Simulation summary

Within PBE+D3(BJ), a sheet of HfTeS2 [P21/m] (2 layers) (remark: doubtful: differences from other cells or methods may come from unequal k-meshes, smearings or other settings) is found to have a cleavage energy of 0.54 J/m2. A freestanding sheet of BN [P-6m2] (3 monolayers) was studied in DFT-LDA, where its cleavage energy equals 0.16 J/m2.